Computed values

transition-state theory on optB88-vdW//r2SCAN+rVV10 gives tetrakis(dimethylamido)hafnium adsorbed on a full inhibitor layer of benzoic acid (bound by PhCOOH + OH* → C7H5O2* + H2O; 5.0 per nm²) on amorphous HfO2 surface with an OH density of 6.7 nm⁻² (supercell area of 1.19 nm²) (remark: not checked against measurements; one patch of a glass that a learned potential made; with estimated vibrations) a decadic logarithm of the molecular desorption rate constant in s⁻¹ at 150 °C of 8.4, a decadic logarithm of the molecular desorption rate constant in s⁻¹ at 250 °C of 10.4 and a decadic logarithm of the molecular desorption rate constant in s⁻¹ at 350 °C of 11.8.

transition-state theory on rev-vdW-DF2//r2SCAN+rVV10 predicts that the reaction CHO2* + H2 → HCOOH + H* at a full inhibitor layer of HCOOH (bound by HCOOH → CHO2* + ½ H2; 7.4 per nm²) on W (110), bare (cell footprint 1.48 nm², gas pressure set to 10 Pa) (remark: r2SCAN+rVV10 missed its lab check on layers' densities and losses) has an Arrhenius desorption energy E_des of the gaseous product, T = 250 °C of 0.94 eV and a log10 of the first-order rate constant for desorption of the gaseous product in s⁻¹ at 250 °C of 8.2.